{"formula": "amorphous Ga-Zn-O with Ga:Zn = 5:1", "case": "13 non-hydroxyl O atoms (those within 4 Å of the defect) at interstitial H (charge -1; as a hydroxyl; nearest metals Ga at 2.4 Å, Ga at 2.6 Å, Zn at 2.6 Å, Ga at 2.7 Å and Zn at 2.9 Å)", "xc": "DFT-r2SCAN", "remark": "not checked against measurements; a learned potential made the glass; metals trap two of the electrons; includes a lasting rearrangement of the glass; without the cell's charged background, about 0.2 eV higher per unit of positive charge", "average initial-state O 1s core-level binding energy shift relative to the same atoms in the defect-free structure [eV]": 0.11}
{"formula": "amorphous Ga-Zn-O with Ga:Zn = 1:5", "case": "10 non-hydroxyl O atoms (those within 4 Å of the defect) at interstitial H (charge +1; as a hydroxyl; nearest metals Zn at 2.4 Å, Zn at 2.5 Å, Zn at 2.5 Å, Zn at 2.6 Å and Zn at 2.6 Å)", "xc": "DFT-r2SCAN", "remark": "not checked against measurements; a learned potential made the glass; without the cell's charged background, about 0.2 eV higher per unit of positive charge", "average initial-state O 1s core-level binding energy shift relative to the same atoms in the defect-free structure [eV]": 0.05}
{"formula": "amorphous mixed oxide of indium, gallium and zinc in the atomic proportions 3:1:1", "case": "11 O atoms (those within 4 Å of the defect) at an O vacancy (charge +2; the missing O was bonded to 2 In and 1 Ga; nearest metals Ga at 1.7 Å, In at 2.1 Å, In at 2.3 Å, In at 3.2 Å and Ga at 3.3 Å)", "xc": "DFT-r2SCAN", "remark": "not checked against measurements; a learned potential made the glass; without the cell's charged background, about 0.2 eV higher per unit of positive charge", "average initial-state O 1s core-level binding energy shift relative to the same atoms in the defect-free structure [eV]": 0.24}
{"formula": "amorphous In-Ga-Zn oxide (In:Ga:Zn = 3:2:1)", "case": "11 O atoms (those within 4 Å of the defect) at interstitial H (charge -1; as H on metal; nearest metals Zn at 1.8 Å, In at 1.8 Å, In at 2.7 Å, Zn at 3.3 Å and Zn at 3.3 Å)", "xc": "DFT-r2SCAN", "remark": "not checked against measurements; a learned potential made the glass; usually not the lowest form at this charge; without the cell's charged background, about 0.2 eV higher per unit of positive charge", "average initial-state O 1s core-level binding energy shift relative to the same atoms in the defect-free structure [eV]": -0.12}
{"formula": "amorphous Ga-Zn-O with Ga:Zn = 1:1", "case": "11 O atoms (those within 4 Å of the defect) at an O vacancy (charge 0; the missing O was bonded to 2 Ga and 1 Zn; nearest metals Zn at 1.5 Å, Ga at 1.6 Å, Ga at 2.5 Å, Zn at 3.0 Å and Ga at 3.3 Å)", "xc": "DFT-r2SCAN", "remark": "not checked against measurements; a learned potential made the glass", "average initial-state O 1s core-level binding energy shift relative to the same atoms in the defect-free structure [eV]": -0.08}
{"formula": "amorphous In-Ga oxide (In:Ga = 1:2)", "case": "13 O atoms (those within 4 Å of the defect) at interstitial H (charge -1; as H on metal; nearest metals Ga at 1.5 Å, Ga at 2.8 Å, Ga at 3.0 Å, Ga at 3.3 Å and In at 3.4 Å)", "xc": "DFT-r2SCAN", "remark": "not checked against measurements; a learned potential made the glass; usually not the lowest form at this charge; without the cell's charged background, about 0.2 eV higher per unit of positive charge", "average initial-state O 1s core-level binding energy shift relative to the same atoms in the defect-free structure [eV]": -0.07}
{"formula": "amorphous form of Ga₂O₃", "case": "15 non-hydroxyl O atoms (those within 4 Å of the defect) at interstitial H (charge +1; as a hydroxyl; nearest metals Ga at 2.4 Å, Ga at 2.7 Å, Ga at 3.1 Å, Ga at 3.3 Å and Ga at 3.3 Å)", "xc": "DFT-r2SCAN", "remark": "not checked against measurements; a learned potential made the glass; without the cell's charged background, about 0.2 eV higher per unit of positive charge", "average initial-state O 1s core-level binding energy shift relative to the same atoms in the defect-free structure [eV]": 0.11}